| Crystal | Space group | Theory | Result |
|---|---|---|---|
| Cs$_3$NaAg$_2$H$_6$ | P$\bar{3}$m1 | r2SCAN | energy spacing of the two uppermost valence bands 0.18 eV |
| LiLa$_2$PtO$_6$ | P2$_1$/c | r2SCAN | total magnetic moment per atom 0.1 Bohr magnetons per atom |